First-principles data

Task: estimate the LAK on r2SCAN geometries result for an In atom (bonded to 5 O at 2.00 to 2.33 Å) in amorphous InGaZnO4 of low density (5.24 g/cm³) (defect-free, quenched sample 5) (remark: such values missed their lab check, which had only other elements; a learned potential made the glass).
Answer: ¹¹⁵In NMR quadrupolar coupling parameter C_Q -323 MHz